CaAg2S2 (P-3m1), at 20 GPa by GW (G₀W₀@HSE06) => computed band gap Eg 2.37 eV
In7GaSe4S4 (P3m1) by rev-vdW-DF2 => cell volume per atom 27.7 Å³/atom
Mo2WSi3C6 (P3m1) by PBEsol => reflectance at 589 nm 42.71 %, RI at 589 nm 3.074, extinction coefficient at 589 nm 2.205, RI at 193 nm 2.436, extinction coefficient at 193 nm 1.895
Mg2CdS2Te (Cmc2_1), +1.5% biaxial strain in the (001) plane by HSE06 => longest Te bond length in the first coordination shell 2.847 Å, strain perpendicular to the (001) plane -1.301 %
Cs3NbO4 (Imm2) by r2SCAN (remark: doubtful) => direction-averaged hole mass mh (harmonic mean) 5.057 m_0
Co7Al (Fm-3m) by PBEsol+SOC => mean density of states in a window of roughly ±0.2 eV centred on EF 1.345 states/eV per atom, maximum local spin moment 1.443 μ_B, largest single-atom μ_orb (magnitude) 0.074 μ_B
Ga2Al6N6AsP (Cm), +1% uniaxial strain along [100] by MACE-MPA-0 (machine-learned potential) => cell volume per atom 13.3 Å³/atom
ordered ScSe0.2S0.8 (R-3m) by MACE-MPA-0 (machine-learned potential) => bulk modulus B 93 GPa
MoAg2Co (Cmcm), on the lattice of MoIr2Co by LDA => mean density of states in a window of roughly ±0.2 eV centred on EF 1.095 states/eV per atom
Sc2STe2 (R-3m), +1.6% biaxial strain in the (0001) plane by r2SCAN+rVV10 => computed smallest valence-to-conduction band gap at the same k-point 1.154 eV
fluorite-type PtSn2 (Fm-3m), +6.75% shear strain between [110] and [001] by PET-MAD-S 1.6 (machine-learned potential) => strain energy Es 5.594 meV per atom, shear stress σs 1.227 GPa
calcium indate (Fd-3m) by BEEF-vdW => cell volume per atom 14.9 Å³/atom